Simulation summary

We ran HSE06 on r²SCAN+rVV10 geometries on AlN in the flat-layer P6_3/mmc-type hexagonal structure (planarity imposed), with Zn on 16.7% and Si on 16.7% of cation sites (epitaxially strained to the (0001) plane of the wurtzite phase at +1% biaxial strain, single Al₃₂Zn₈Si₈N₄₈ SQS) (remark: not checked against measurements) and found that its energy of the highest occupied state measured from the wurtzite film's, with the anions as the common reference is 0.65 eV and its ΔEc (conduction-band edge minus that of the wurtzite film, anion-referenced) is 0.59 eV.